Simulation summary

According to r2SCAN, K2NaFeO2 (space group P4/nmm, no. 129) has a magnetic moment per atom of 0.00 Bohr magnetons per atom.

According to r2SCAN, lanthanum dioxycarbonate (La2O2(CO3)) (space group Imm2, no. 44) has a magnetic moment per atom of 0.00 Bohr magnetons per atom.

According to r2SCAN, RbMgSeBr (space group Pca21, no. 29) has an atomic volume of 34.9 Å3/atom.

According to r²SCAN+U, Ni7V2O11 (space group P-1, no. 2) has an atomic volume of 9.8 Å3/atom.